{"compound": "Ru4PrSi2", "space_group": "No. 65", "system": "spin-restricted", "method": "PBE", "volume [Å³/atom]": 19.3}
{"compound": "CoFe3ZrP2", "space_group": "No. 160", "method": "r2SCAN", "energy of formation [eV/atom]": -0.60}
{"compound": "Rb3Sb7", "space_group": "R3m", "method": "HSE06", "calculated band gap [eV]": 1.08}
{"compound": "Pb2(BF4)F3", "space_group": "Cc", "method": "PBE", "density [g/cm³]": 4.64, "energy above competing phases [meV/atom]": 14, "cohesive energy [eV/atom]": 4.58}
{"compound": "HgBi2O6", "space_group": "No. 162", "method": "r2SCAN", "calculated band gap [eV]": 0.00}
{"compound": "BaHgC2O6", "space_group": "No. 14", "system": "gap: HSE06, wavelength: 589, thickness: 500", "method": "r2SCAN with independent particles and HSE06's gap, where absorption reaches 1 per μm", "remark": "by direct transitions alone, 0.47 eV above the indirect gap", "photon energy at which absorption reaches 1 per μm [eV]": 5.28}
{"compound": "thiospinel Rh2FeS4", "method": "r2SCAN", "volume [Å³/atom]": 17.2}
{"compound": "ZrGeSb", "space_group": "No. 129", "method": "PBE", "energy of formation [eV/atom]": -0.60}